{"compound": "tetragonal Hg2SnSiAs4", "space_group": "I-4", "method": "SevenNet-0 (machine-learned potential)", "heat of formation [eV/atom]": 0.00}